Computed values

amorphous oxide with a metal composition of In:Ga:Zn = 1:3:6, Zn atom (bonded to 4 O at 1.94 to 2.08 Å), quenched, defect-free, sample ID 7 by DFT-r2SCAN (remark: such values missed their lab check; a learned potential made the glass) -> ⁶⁷Zn NQCC (C_Q) 18.8 MHz, asymmetry parameter of the nuclear quadrupole interaction 0.57
Ga-Zn-O in the amorphous phase (Ga:Zn at. ratio 1:5), Zn atom (bonded to 4 O at 1.90 to 2.09 Å) (the lower in coupling of 2 such), quenched, defect-free, sample ID 5 by HSE06 on r2SCAN geometries (remark: such values missed their lab check; a learned potential made the glass) -> ⁶⁷Zn NQCC (C_Q) -27.6 MHz
In-Zn-O in the amorphous phase (In:Zn at. ratio 1:2), Zn atom (bonded to 4 O; 3.78 Å from the defect) at two interstitial H from a split H2 (charge 0; as one H on metal and a hydroxyl; the metals nearest to either H are Zn at 1.6 Å, Zn at 2.4 Å, Zn at 2.4 Å, Zn at 2.5 Å and In at 2.6 Å) by HSE06 on r2SCAN geometries (remark: such values missed their lab check; a learned potential made the glass) -> ⁶⁷Zn NQCC (C_Q) 36.7 MHz